Na₃LiTe₂ (P4̄m2); DFT-LDA; volume: 28 Å³/atom
LiNbF₆ (C2/m); PET-MAD-S 1.6 (machine-learned potential); formation energy: -3.4 eV/atom
BaLuO₆I (P312), under biaxial strain of +3% in the (0001) plane, other dimensions fixed; PBEsol+D3(BJ); energy relative to the unstrained cell: 22.12 meV/atom; mean in-plane stress, positive in tension: 7.109 GPa
Li₂SnGeSe₂S₂ (Fmm2); DSH; calculated smallest direct gap: 2.468 eV